Calculated properties

We ran r²SCAN on SiO2 [P3121] (α-quartz structure, in uniaxial strain normal to (10-10), lateral lattice held) and found that its distance between the Si-O neighbours that the load stretches most (at 24% tensile strain) is 1.713 Å, its distance between the Si-O neighbours that the load stretches most (at 27% tensile strain) is 1.734 Å, its distance between the Si-O neighbours that the load stretches most (at 30% tensile strain) is 1.758 Å, its distance between the Si-O neighbours that the load stretches most (at 33% tensile strain) is 1.783 Å, its distance between the Si-O neighbours that the load stretches most (at 36% tensile strain) is 1.811 Å and its distance between the Si-O neighbours that the load stretches most (at 36.8% tensile strain) is 1.853 Å.